{"compound": "Ba2HfFeO6", "space_group": "#225", "method": "optB86b-vdW+SOC", "net moment [μB/atom]": 0.20}
{"compound": "Cr6PdPtN2", "space_group": "#225", "system": "+6.75% shear, axes [001] and [110]", "method": "optB88-vdW", "net moment [μB/atom]": 0.00}
{"compound": "VPbO2", "space_group": "#166", "system": "uniaxial strain ε = +1% along [11-20]", "method": "GGA-PBEsol", "net moment [μB/atom]": 0.45}
{"compound": "SrFe2O6", "space_group": "#162", "method": "PBEsol+U+SOC", "remark": "not the ground state", "net moment [μB/atom]": 0.67}